According to r²SCAN on HSE06 geometries, a Mg substitutional on Hf paired with a La substitutional on Hf in ferroelectric orthorhombic HfO2 (charge 0, spin 1/2, about C1 symmetry, nucleus: Hf with 7 O at 2.05 to 2.22 Å, 2.17 Å from the atom with the most spin) (remark: the electron may be partly the host's own; the isotropic part lacks core polarization) has an isotropic ¹⁷⁷Hf hyperfine coupling a of -16.1 MHz and an axial ¹⁷⁷Hf hyperfine coupling b (A∥ = a + 2b) of 0.59 MHz.